{"compound": "tetragonal tungsten silicide", "space_group": "I4/mmm, no. 139", "system": "solute Pd atoms, chemical-potential range limited by precipitation of the pure elements or by vacancies forming spontaneously, without other compounds as competing phases", "method": "optB86b-vdW on r2SCAN geometries", "remark": "the same calculation in r2SCAN missed its lab check; may not be converged with the cell's size; this route is in doubt", "equilibrium activation energy for diffusion by the W vacancy mechanism, relative to its most stable site (W-rich limit) [eV]": 9.57, "equilibrium activation energy for diffusion by the Si vacancy mechanism, relative to its most stable site (W-rich limit) [eV]": 2.21, "equilibrium activation energy for diffusion by the W vacancy mechanism, relative to its most stable site (Si-rich limit) [eV]": 8.09, "equilibrium activation energy for diffusion by the Si vacancy mechanism, relative to its most stable site (Si-rich limit) [eV]": 3.50}
{"compound": "trigonal tungsten hemicarbide", "space_group": "P-31m, no. 162", "system": "solute V atoms, chemical-potential range limited by precipitation of the pure elements or by vacancies forming spontaneously, without other compounds as competing phases", "method": "r2SCAN", "remark": "this method missed its lab check", "equilibrium activation energy for diffusion by the W vacancy mechanism, relative to its most stable site (W-rich limit) [eV]": 4.00, "equilibrium activation energy for diffusion by the W vacancy mechanism, relative to its most stable site (C-rich limit) [eV]": 3.96}
{"compound": "hexagonal tungsten monocarbide", "space_group": "P-6m2, no. 187", "system": "solute Pt atoms, chemical-potential range limited by precipitation of the pure elements or by vacancies forming spontaneously, without other compounds as competing phases", "method": "r2SCAN", "remark": "this method missed its lab check", "equilibrium activation energy for diffusion by the W vacancy mechanism, relative to its most stable site (W-rich limit) [eV]": 9.65, "equilibrium activation energy for diffusion by the W vacancy mechanism, relative to its most stable site (C-rich limit) [eV]": 9.19}